YLiS2 [I41/amd]; MACE-MPA-0+D3(BJ) (machine-learned potential) (remark: without LO-TO splitting); highest zone-center phonon frequency: 291 cm⁻¹
SnAuSb2 [Cmmm], at 0.5 GPa; PET-OMat-S (machine-learned potential) (remark: without LO-TO splitting); highest zone-center phonon frequency: 133 cm⁻¹
Ni4TeS3 [Pm], +0.75% uniaxial strain along [100]; r2SCAN+rVV10 (remark: without LO-TO splitting); highest zone-center phonon frequency: 362 cm⁻¹
AlCuMo2 [I4/mmm]; DFT (PBEsol) (remark: without LO-TO splitting); highest zone-center phonon frequency: 347 cm⁻¹